Simulation summary

| Crystal | Symmetry | Method | Volume [A^3/atom] |
|---|---|---|---|
| V4Mo3 | R-3m | SG4 | 13.9 |